Calculated properties

Crystal; Symmetry; Case; Theory; Result
zincite (zinc(II) oxide); -; Rh on the Zn site, charge 0, spin 3/2, about C3v symmetry; PBEsol on HSE06 geometries; "total spin-up minus spin-down population of the O atoms 0.75 electrons; total spin-up minus spin-down population of the Rh atoms 2.13 electrons; total spin-up minus spin-down population of the Zn atoms 0.12 electrons"
alpha-quartz SiO2; P3221; S on O's site next to interstitial O, charge +1, spin 1/2, about C1 symmetry; hybrid DFT (HSE06); "total spin-up minus spin-down population of the O atoms 0.31 electrons; total spin-up minus spin-down population of the S atoms 0.68 electrons; total spin-up minus spin-down population of the Si atoms 0.01 electrons"